Calculated properties

According to r²SCAN, orthorhombic Fe₃NiRh₄ in Pmmm has a formation energy of -0.17 eV/atom.
At the r2SCAN+U level, monoclinic KFeCr₂O₇(O₂) in P2₁/m shows a formation energy of -1.57 eV/atom.